DFT results

Q: What does hybrid DFT (HSE06) give for Y2Ag2Mg2Ga in Cm?
A: The V/N is 22.2 Å^3/atom.

Q: What does hybrid DFT (HSE06) give for Ni-site Pt in Ni3Ga7 in Im-3m (1/12 substitution)?
A: The ΔE_sub is -0.85 eV.

Task: estimate the DFT-PBEsol result for a neutral H interstitial in YIr3 in C2/m (supercell of 36 atoms).
Answer: average DOS within approximately ±0.4 eV of the Fermi level 0.872 states/eV per atom

Task: estimate the MS1 result for manganese aluminum in I41/amd.
Answer: net magnetic moment μ 1.44 μ_B/atom

Q: What does DFT (r2SCAN) give for the (010) surface of CrAs2 in Cmc21 (5.7 Å film) (remark: doubtful: the cells may be in different spin or electronic states, so their differences needn't come from the stated change)?
A: The vacuum work function is 5.07 eV.

Task: estimate the DFT-PBEsol result for PdAgZn2 in P4/mmm (remark: without LO-TO splitting).
Answer: highest optical phonon frequency at Γ 196 1/cm

Q: What does DFT-PBEsol give for ordered Ag2HgSi0.5Ge0.5S4 in Pm?
A: The average electron effective mass is 0.10 m0.

Q: What does DD-RSH-CAM give for ordered LiSn0.5Ge0.5S2 in Cm?
A: The calculated widest DOS gap near the Fermi level EF is 2.979 eV and the calculated highest occupied to lowest unoccupied eigenvalue gap is 2.979 eV.

Q: What does r2SCAN+rVV10 give for the ScMnPt2 (100) surface in I4/mmm (6.1 Å thick layer)?
A: The average DOS within approximately ±0.2 eV of the Fermi level is 0.530 states/eV per atom, the spin polarisation near the Fermi level is -11.93 % and the largest local spin magnetic moment μ_spin is 4.482 Bohr magnetons.

Q: What does MACE-MPA-0 (machine-learned potential) give for CdGeTeO6 in P312?
A: The modulus of rigidity (Hill average) is 50.82 GPa, the Hill Young's modulus EH is 133.0 GPa, the stiffness matrix element C11 is 250.0 GPa, the stiffness matrix element C12 is 120.2 GPa, the stiffness matrix element C13 is 59.23 GPa and the stiffness matrix element C33 is 138.1 GPa.

Task: estimate the MVS result for V substituting for Nb in TaNbC in P3m1 (11.1% V).
Answer: average DOS within approximately ±0.4 eV of the Fermi level 0.272 states/eV per atom

Q: What does PET-OMat-S+D3(BJ) (machine-learned potential) give for a neutral Al-on-Pb antisite (site 2 of 2) in NaAlPb2O6 in R3 (relative to the pure elements, supercell of 40 atoms)?
A: The formation energy is -2.79 eV.

Task: estimate the DFT-PBEsol result for a neutral vacancy on the Ge sublattice (next to 3 Si and 1 Sn) in GeSiCSn in Pm (supercell of 32 atoms).
Answer: average DOS within approximately ±0.4 eV of the Fermi level 0.147 states/eV per atom

Q: What does DFT (r2SCAN) give for Li5CaZn5Sn in Cm?
A: The speed of sound (shear waves, polycrystal) is 1.982 km/s and the Debye temperature from elastic wave velocities is 253.5 K.

Q: What does r2SCAN+D3(BJ)-ATM give for the Sc2BiO2 (101) surface in I4/mmm (3.5 Å thick layer)?
A: The surface energy is 0.96 J/m².

Task: estimate the r2SCAN+rVV10 result for the YMnFeGe2 (100) surface in I-4m2 (5.8 Å thick layer) (remark: doubtful: it includes the strain energy of another functional's geometry).
Answer: surface energy 1.84 J/m²